Computed values

r2SCAN+rVV10 gives KTl2PO4 [Pmn21] an electron effective mass of 0.52 mₑ.
r²SCAN predicts that ZnAl2B28 [P1] has an electron effective mass of 0.98 mₑ.
r²SCAN predicts that Sr3Gd4O9 [R3] has an electron effective mass of 0.66 mₑ.
r2SCAN+rVV10 gives MgBr2·H2O [Pnma] an electron effective mass of 0.33 mₑ.